Computed values

We ran DFT (LDA) on Sc2SeTe2 [R3m, #160] (remark: doubtful: it includes the strain energy of another functional's geometry) and found that its energy of formation is -1.34 eV/atom.